Computed values

compound	space group	case	observed	method	remark	result
In$_2$Ga$_3$AlAs$_6$	Cm	-	-	DFT-PBEsol	-	average distance d$_{avg}$ from As to the 4 nearest atoms 2.515 Å
Zr$_2$W$_2$C$_3$	R3m	chlorine replacing carbon (ClC) (site 2 of 3), substitution level 1/12	-	DFT-r2SCAN	-	density of electronic states g(E) within roughly 0.4 eV on either side of the Fermi level 0.359 states/eV per atom
ScTaO$_4$	Pnc2	zirconium replacing scandium (ZrSc), substitution level 1/4	-	DFT-PBEsol	-	energy of substitution 1.4 eV
CaMnSi	P4/nmm	(100) face, d$_{slab}$ = 3.9 Å	-	DFT-PBE	-	calculated energy band gap 0.0 eV
TaMoN$_2$	P$\bar{3}$m1	(10$\bar{1}$0) face, d$_{slab}$ = 9.9 Å	-	DFT-PBEsol	-	average nearest-neighbor distance 2.131 Å; distance between the top and bottom atomic planes of the slab 8.715 Å; min. internuclear distance 2.088 Å
Sn	-	film with its surfaces parallel to the (111) planes, approx. thickness 8 Å, Ge instead of the outermost Sn	-	DFT-PBE	-	calculated energy band gap 0.0 eV
CrVS$_4$	P$\bar{6}$m2	neutral chromium-on-vanadium antisite defect (Cr$_\text{V}$), supercell of 24 atoms	-	PBE+D3(BJ)	-	density of electronic states g(E) within roughly 0.4 eV on either side of the Fermi level 0.358 states/eV per atom; near-E$_F$ spin polarization -2.62 %; largest local spin magnetic moment μ$_{spin}$ 0.241 μB
CoNiSi$_2$	Pmn2$_1$	-	-	DFT-PBEsol	-	density of electronic states g(E) within roughly 0.2 eV on either side of the Fermi level 0.315 states/eV per atom
FeCu	P4/mmm	(110) face, d$_{slab}$ = 3.5 Å	-	RPBE	-	magnetic moment per atom 1.4 μB per atom
MgZn$_2$CdO$_4$	Pm	-	-	PBEsol+U	-	average electron effective mass 0.20 mₑ
alpha-quartz GeO$_2$	P3$_1$21	-	formation enthalpy = -551 kJ/mol (hexagonal, 298 K)	DFT-r2SCAN	doubtful: it includes the strain energy of another functional's geometry	formation energy from the elements -1.7 eV per atom
CdHgTe2	R3m	(11-20) surface, 9.4 Å film	-	rSCAN	-	E$_{vac}$ − E$_{CBM}$ 4.2 eV